compound; system; functional; remark; electric quadrupole coupling constant C_Q of the O-17 nucleus [MHz]
In-Ga-O in the amorphous phase (In:Ga at. ratio 1:1); "O atom (bonded to 2 In and 1 Ga; 2.82 Å from the defect) at an O vacancy holding two H (charge 0; as two H on metals; the missing O was bonded to 2 In and 1 Ga; nearest metals Ga at 1.9 Å, In at 2.1 Å, In at 2.2 Å, Ga at 3.6 Å and In at 3.7 Å)"; HSE06 on r2SCAN geometries; "such values missed their lab check; a learned potential made the glass"; 4.96